crystal; space group; case; functional; result
GeN4Si2; Pm, #6; +0.5% (100) biaxial strain; DFT (PBEsol); computed lowest direct band-gap energy E_dir 3.561 eV
ordered Ge0.2Si0.8C; R3m, #160; with the lattice vectors of SnSi4C5; HSE06 hybrid DFT; computed electronic band gap 2.6 eV